Within r2SCAN+rVV10, the (10-1) surface of La4Bi3Se [P2/c] is found to have an E<sub>surf</sub> of 0.63 J/m^2.